Computed values

We ran r²SCAN on 1T-niobium diselenide in P-3m1, trigonal (lattice fixed to that of CrSe2) and found that its average DOS within approximately ±0.2 eV of the Fermi level is 0.692 states/eV per atom and its avg. Fermi velocity vF is 4.082 10⁵ m/s. When a sheet of ScInSe3 is calculated with HSE, the calculated band gap is 0.73 eV. We ran PET-OMat-S (machine-learned potential) on BePd in Pm-3m, cubic (lattice fixed to that of BeNi) (remark: without LO-TO splitting) and found that its ω_max(Γ) is 580 cm⁻¹. We ran GGA-PBEsol on Pd3Si2 in P-6m2, hexagonal and found that its lowest zone-center optical phonon frequency (negative if imaginary) is -90.34 cm⁻¹. We ran mBJ on ZnSiN2 (zinc silicon nitride) in P3m1, trigonal (+2.25% shear, axes [11-20] and [1-100]) and found that its calculated band gap is 1.15 eV. We ran GGA-PBE on Zr10V3Ge in P6_3/mmc, hexagonal and found that its average volume per atom is 20.9 Å^3/atom. When AgCuCoSn in F-43m, cubic is calculated with WC, the average volume per atom is 14.9 Å^3/atom. We ran HSE06@PBE on hexagonal zinc sulfide and found that its calculated smallest direct gap is 3.482 eV. Experimentally, ZnS (P63mc) has a band gap of 3.91 eV (2H, 2 K, gap at Gamma). When cubic perovskite lead metastannate in Pm-3m, cubic is calculated with GGA-PBEsol, the Hill-averaged shear modulus GH is 86.35 GPa, the isotropic Young's modulus in the Voigt–Reuss–Hill (VRH) scheme is 220.1 GPa, the C11 is 293.4 GPa, the C12 is 97.55 GPa and the C44 is 79.38 GPa. We ran PET-MAD-S 1.6 (machine-learned potential) on TaNb2N3 in Amm2, orthorhombic (uniaxial strain ∥ [100]: +1.5%) and found that its average volume per atom is 11.0 Å^3/atom. When Ag2In2Bi in P3m1, trigonal is calculated with LDA (VWN), the average DOS within approximately ±0.2 eV of the Fermi level is 0.408 states/eV per atom. We ran GGA-PBE on FeSi (iron monosilicide) in Fm-3m, cubic (remark: not the ground state) and found that its average volume per atom is 13.3 Å^3/atom. When Ga3AlS6 in R3, rhombohedral is calculated with GGA-PBEsol, the mass per unit volume is 4.013 g cm⁻³, the mean distance to the closest neighbouring atom is 2.378 Å, the lattice constant a is 6.100 Å, the cell length c is 16.50 Å and the avg. NN distance at the S site (4 neighbors) is 2.444 Å. We ran PBE+D3 on La5N4P in C2/m, monoclinic and found that its average volume per atom is 20.3 Å^3/atom. When SrAg2Hg in Cmcm, orthorhombic (uniaxial strain ∥ [001]: +3.6%) is calculated with GGA-PBE, the lattice constant a is 4.756 Å, the lattice parameter b is 11.17 Å, the cell length c is 7.702 Å, the mass per unit volume is 8.178 g cm⁻³, the mean distance to the closest neighbouring atom is 2.997 Å and the shortest Sr nearest-neighbour distance is 3.290 Å. When Ti6CN5 in C2/m, monoclinic is calculated with optB88-vdW (remark: doubtful: it includes the strain energy of another functional's geometry), the enthalpy of formation is -2.00 eV/atom.